Crystal	Case	Functional	Remark	Binding energy of occupied level 31, counted from the highest, with levels of like energy grouped [eV]	Binding energy of occupied level 32, counted from the highest, with levels of like energy grouped [eV]	Binding energy of occupied level 33, counted from the highest, with levels of like energy grouped [eV]	Binding energy of occupied level 34, counted from the highest, with levels of like energy grouped [eV]	Binding energy of occupied level 35, counted from the highest, with levels of like energy grouped [eV]	Binding energy of occupied level 36, counted from the highest, with levels of like energy grouped [eV]
gaseous Cu(nacnac)(PF3)	name: (N,N'-dimethyl-2,4-pentanediiminato)(trifluorophosphine)copper	G0W0@ωB97X-D3(BJ)//ωB97X-D3(BJ)	not checked against measurements	22.6	23.5	24.1	27.7	38.3	39.8